Calculated properties

Within HSE, zirconium substituting for aluminum in aluminum nitride (charge q = -1, electron spin 1, symmetry ≈ C_3v) is found to have a sum of Al atomic spin populations of 0.44 electrons, a sum of N atomic spin populations of 0.47 electrons and a sum of Zr atomic spin populations of 1.08 electrons.
Pb on Al's site in alpha-Al2O3 (R-3c) (charge 0, spin 1/2, about C3 symmetry) was studied in r2SCAN on HSE06 geometries, where its sum of Al atomic spin populations equals 0.00 electrons, its sum of O atomic spin populations equals 0.68 electrons and its sum of Pb atomic spin populations equals 0.33 electrons.